Computed values

* gaseous RuI4⁻, sextet, anion of: ruthenium tetraiodide: ωB97X-D3(BJ) (remark: a ground state's spin is unsure) Hirshfeld charge q(Ru) 0.30 e, Hirshfeld charge per I atom -0.32 e, Hirshfeld spin on Ru 3.40, Hirshfeld spin on each I 0.40
* gaseous RuI4⁺, doublet, cation of: ruthenium tetraiodide: r2SCAN-D4//ωB97X-D3(BJ) electronic energy of the S = 3/2 state relative to the S = 1/2 state 0.21 eV
* TiN(111) capped by 1 ML O in the next-layer N positions, with one in three O bearing H, reaction butanal → C4H7O* + H* (by C-H scission), A = 0.93 nm² per cell: r2SCAN+rVV10 (remark: not checked against measurements) reaction energy to the adsorbed products, relative to the separated reactants 2.11 eV
* reduced-density amorphous InGaZnO4 (ρ = 5.53 g cm⁻³), In atom (bonded to 6 O; to 5 O without the defect; 3.78 Å from the defect) at interstitial H (charge -1; as H on metal; nearest metals Ga at 1.7 Å, Zn at 1.8 Å, Zn at 2.1 Å, Zn at 3.3 Å and Ga at 3.7 Å): LAK on r2SCAN geometries (remark: such values missed their lab check, which had only other elements; a learned potential made the glass; usually not the lowest form at this charge; includes a lasting rearrangement of the glass) ¹¹⁵In C_Q 333 MHz
* AsGa, H_i defect, charge +1, atom: Ga with 1 H at 1.87 Å and 3 As at 2.40 Å, 1.9 Å from the defect: PBEsol ΔSCF on r2SCAN geometries (remark: such values missed their lab check, which had only other elements; one k-point can split like atoms by about 0.3 eV) ΔBE(Ga 2p) vs. defect-free bulk 0.68 eV
* Si(100)-(2×1), with one Cl on each dimer atom, Si atom (in H2ISi; bonded to 2 H and I, and to Cl of the surface) of reacted SiH2I2 (split into ClH2ISi (with Cl from the slab, with no bond to the surface) and I (on Si)), coverage 0.85 per nm²: HSE06 ΔSCF on r2SCAN+rVV10 geometries (remark: not checked against measurements; other products may be lower) Si 2p3/2 BE shift relative to gas-phase SiH2I2 (Si bonded to 2 H and 2 I) -0.45 eV
* cyclo[CH(SiCl)CHCHCHCH]* → cyclo[CH(Si)CHCHCHCH]* + Cl* on Si-terminated PtSi(011) (b < a < c): harmonic transition-state theory on rev-vdW-DF2 (remark: this method missed its lab check on barriers; only an estimate, as no saddle converged) base-10 logarithm of the forward reaction rate constant in s⁻¹ at 200 °C 7.8, base-10 logarithm of the forward reaction rate constant in s⁻¹ at 300 °C 8.6, base-10 logarithm of the forward reaction rate constant in s⁻¹ at 400 °C 9.2, log10 k_b (s⁻¹ per site, unit coverages) at 300 °C 6.7
* gaseous MoCl(CO)4⁺, singlet, cation of: tetracarbonylchloromolybdenum: B2GP-PLYP-D3(BJ)//ωB97X-D3(BJ) (remark: a ground state's spin is unsure) singlet–triplet electronic energy gap (E_T − E_S) 0.27 eV